DFT results

B on N's site in Si2CN4 (Aea2) (on the 8b site with 1 C neighbours at a mean 1.21 Å) was studied in r2SCAN (remark: the spin is unsure), where its local moment on the B atom (charge 0, in its PAW sphere) equals 0.55 μB and its local moment on the B atom (charge -1, in its PAW sphere) equals 0.25 μB.
A Bᵢ center in diamond (carbon) was studied in r2SCAN (remark: the spin is unsure; a lower state may be missing; the guest may have taken a host atom's site; this charge state isn't settled), where its local moment on the B atom (charge 0, in its PAW sphere) equals -0.01 μB and its local moment on the B atom (charge -2, in its PAW sphere) equals 0.02 μB.
A B_F center in CaF₂ (calcium fluoride) (#225) was studied in r2SCAN (remark: the spin is unsure; this charge state isn't settled), where its local moment on the B atom (charge +1, in its PAW sphere) equals 0.39 μB, its local moment on the B atom (charge 0, in its PAW sphere) equals 0.70 μB, its local moment on the B atom (charge -1, in its PAW sphere) equals 0.97 μB and its local moment on the B atom (charge -2, in its PAW sphere) equals 0.63 μB.